Calculated properties

a Ga2Y4N(0 0 1) slab (I4/mmm, No. 139) (22.3 Å film) was studied in r2SCAN+D3(BJ)+SOC, where its work function φ equals 2.82 eV.
Within HSE06, Ga substituting for As (8-fold site) in NbAs2 (C2/m) (1 in 24) (remark: doubtful: it includes the strain energy of another functional's geometry) is found to have a substitutional energy of 1.81 eV.
A (11-20)-cut slab of AlZn4Pt2Si (about 10 Å thick (on the ordered crystal's own axes), with Rh for the outermost Pt) was studied in r²SCAN, where its work function φ equals 4.74 eV.
Ni4PtCo5Fe2 (P-1, No. 2) was studied in PBEsol, where its net magnetic moment μ equals 1.35 μB/atom.
Within r²SCAN, N substituting for C (next to 2 Hf, 1 Mo and 3 Zr) in HfZr2MoC4 (P-1) (1 in 16) is found to have a substitutional energy of -1.86 eV.
Within PBEsol, a neutral vacant hydrogen site (4-fold site) in Ti2Ca2BaH14 (I4/mmm, No. 139) (38-atom cell) is found to have a calculated maximum gap around the Fermi energy of 1.674 eV and a calculated highest occupied to lowest unoccupied eigenvalue gap of 0.000 eV.
A neutral vacant copper site in Cu4Mg2Ca (I4/mmm, No. 139) (28-atom cell) was studied in r2SCAN+D3(BJ)-ATM, where its near-Fermi-level density of states (DOS, window half-width ≈ 0.4 eV) equals 0.368 states/eV per atom.
A neutral La vacancy in BaLaNO (Pca21) (32-atom cell, from the pure elements) was studied in r²SCAN, where its ΔEf equals 7.79 eV.